Calculations on the etch step (*O)3SiH + HF(g) + H2O(g) → (*O)3SiF + H2(g) + H2O(g) (HF replacing H, with H2O as the proton's relay) on α-cristobalite SiO2(101) with 4.9 Si-H per nm² (1.63 nm² cell) with transition-state theory on r²SCAN+rVV10 (remark: this method missed its lab check on barriers) yield a log10 of the rate constant in s⁻¹ for reaction from the adsorbed state at 25 °C of -7.4, a log10 of the rate constant in s⁻¹ for reaction from the adsorbed state at 250 °C of 0.4 and a log10 of the rate constant in s⁻¹ for reaction from the adsorbed state at 600 °C of 4.5.
Calculations on the reaction NH3(g) → NH2* + H* (dissociative adsorption; NH2 goes to the Si adatom and H to the Si rest atom) at an adatom and the nearest rest atom (bare Si and bare Si) on clean Si(111)-2×2 with adatoms (1.54 nm² cell) with transition-state theory on RPBE//r²SCAN+rVV10 (remark: r2SCAN+rVV10 missed its lab check on barriers; a spin crossing wasn't calculated; the surface has already gained unpaired spins) yield a log10 of the rate constant (s⁻¹) for reaction from the adsorbed state at 400 °C of 9.3 and a log10 of the rate constant (s⁻¹) for reaction from the adsorbed state at 600 °C of 10.0.
With transition-state theory on ωB97M-V//r²SCAN+rVV10, we obtain for the etch step (*Si)SiCl3 → *SiCl + SiCl2(g) (SiCl2 leaving; once the site has reacted with 2 HCl) on Si0.5Ge0.5(100)-(2×1) surface, each dimer atom capped by one Cl (1.22 nm² cell) (remark: r2SCAN+rVV10 missed its lab check on barriers; includes the strain of a crowded layer; one random arrangement of the alloy) a log10 k for crossing the barrier at 25 °C (k in s⁻¹) of -16.5, a log10 k for crossing the barrier at 250 °C (k in s⁻¹) of -3.8 and a log10 k for crossing the barrier at 600 °C (k in s⁻¹) of 3.0.